{"compound": "Si: silicon with 3 N added and 1 Si removed, in charge state +1, structure edfeae", "method": "PBEsol", "E − E_start [eV]": -0.22}
{"compound": "WS2: monolayer WS2 with 1 Au, 1 P and 1 W added, and 2 S removed, structure ec9161", "method": "DFT-r2SCAN", "E − E_start [eV]": -0.83}
{"compound": "HfO2: monoclinic HfO2 with 3 C, 1 F and 1 H added, and 3 O removed, in charge state +2, structure 0e5548", "method": "PBEsol", "E − E_start [eV]": -5.67}
{"compound": "monoclinic ZrO2 supercell with 2 extra C, 1 extra Y and 1 missing Zr (net charge −1, model 919958)", "method": "PBEsol", "E − E_start [eV]": -3.54}
{"compound": "TiN: the TiN(001) surface with 1 N, 1 O and 2 H added, structure fd4a4c", "method": "DFT-r2SCAN", "E − E_start [eV]": -0.34}
{"compound": "InAs: InAs with 4 As added, in charge state +1, structure b6c2d9", "method": "PBEsol", "E − E_start [eV]": 0.74}
{"compound": "SiO2: α-quartz with 1 B, 2 O and 1 H added, structure d06afe", "method": "PBEsol", "E − E_start [eV]": -12.90}
{"compound": "SiC: 4H-SiC with 2 Al and 1 C added, and 3 Si removed, in charge state −2, structure 28a276", "method": "PBEsol", "E − E_start [eV]": 0.03}
{"compound": "Al2O3: α-Al2O3 with 1 Cl and 1 N added, and 3 O removed, structure 7bf15f", "method": "PBEsol", "E − E_start [eV]": -0.14}
{"compound": "AlN: AlN with 2 O added and 3 N removed, in charge state +2, structure 5a78e9", "method": "PBEsol", "E − E_start [eV]": -1.01}
{"compound": "Cu: the Cu(100) surface with 1 Cu and 2 Si added, structure 2d43f1", "method": "PBEsol", "E − E_start [eV]": -0.98}
{"compound": "GaN: GaN with 2 Mg, 1 O and 2 H added, and 2 Ga and 1 N removed, in charge state −1, structure f5b327", "method": "PBEsol", "E − E_start [eV]": -1.52}
{"compound": "GaAs: GaAs with 2 N and 1 H added, and 2 As and 1 Ga removed, in charge state −2, structure c4ce78", "method": "PBEsol", "E − E_start [eV]": 2.72}
{"compound": "C: diamond with 1 Si added and 2 C removed, structure 154912", "method": "PBEsol", "E − E_start [eV]": -4.62}
{"compound": "Ru: the Ru(0001) surface with 2 C and 2 O added, structure 4fc74c", "method": "PBEsol", "E − E_start [eV]": -0.58}
{"compound": "In2O3: In2O3 with 1 N, 2 O and 1 H added, structure e0184d", "method": "PBEsol", "E − E_start [eV]": 0.04}
{"compound": "MgO: MgO with 2 B, 1 C and 1 O added, and 2 Mg removed, in charge state +1, structure 1d65e1", "method": "PBEsol", "E − E_start [eV]": -0.85}
{"compound": "+2 charge state of defect configuration 270135 in CdTe (2 Cl added, 3 Te removed)", "method": "DFT-r2SCAN", "E − E_start [eV]": -0.29}
{"compound": "BN: monolayer hexagonal BN with 3 C and 1 O added, and 3 B removed, structure 0f2aa3", "method": "PBEsol", "E − E_start [eV]": -4.53}
{"compound": "InSe: monolayer InSe with 2 O added and 1 Se removed, structure cabb81", "method": "PBEsol", "E − E_start [eV]": -1.17}